With PBEsol, we obtain for an ordered In₀.₂₅Al₀.₇₅Sb(11-20) slab (R3m, #160) (film thickness 4.4 Å) an E_vac − E_VBM of 5.08 eV.

With HISS, we obtain for a NiSrTeO₆(11-20) slab (P312, #149) (film thickness 10.0 Å) (remark: doubtful: the cells may be in different spin or electronic states, so their differences needn't come from the stated change) an E_vac − E_VBM of 8.24 eV.